Crystal & Symmetry & Method & Compression modulus [GPa] \\
\hline
monoclinic Mg₂(BO₃)(OH) & #4 & r2SCAN+rVV10 & 27 \\
tetragonal MnNiAs & #129 & r²SCAN & 111 \\
tetragonal Ni₃Pd₂Cu₃ & #99 & r²SCAN & 183 \\
trigonal BaCu₂S₂ & #164 & r2SCAN+rVV10 & 74 \\
CsBaBi & Pnma & r2SCAN+rVV10 & 17 \\
orthorhombic Mn₃RhH & #40 & r²SCAN & 115 \\
orthorhombic CrAlSi₂ & #63 & r²SCAN & 140 \\
hexagonal BaCdPF & #186 & r²SCAN & 53 \\
trigonal Sm₂PdGeRu₂O₁₂ & #149 & r2SCAN+rVV10 & 170 \\
tetragonal SmMgAu₄Al₅ & #119 & GGA-PBEsol & 104 \\
cubic LiCo₂Si & #225 & r²SCAN & 193 \\
ThMn3Ga2 & P6/mmm & r²SCAN & 80 \\
rhombohedral HfNbFe₃Ru & #160 & GGA-PBEsol & 208 \\
orthorhombic Co₂MnSi & #44 & r²SCAN & 168 \\
trigonal MnInGaAlO₆ & #157 & r²SCAN & 197 \\
trigonal GeAs₄Te₇ & #164 & r2SCAN+D4 & 35 \\
trigonal ZnInSbTe & #156 & r²SCAN & 39 \\
NiCu3 & Pm-3m & r²SCAN & 179 \\
ZrV10O16 & C222 & r2SCAN+U & 155 \\
Gd3CuO6 & P-1 & r2SCAN+U & 137 \\
orthorhombic Ho₂CrO₅ & #62 & r2SCAN+U & 151 \\
cubic NaGa₄SnSb₃ & #215 & r2SCAN+rVV10 & 49 \\
orthorhombic Pt₂Al₃Si & #36 & r²SCAN & 155 \\
orthorhombic Ni₂Mn₃O₈ & #31 & r²SCAN & 177 \\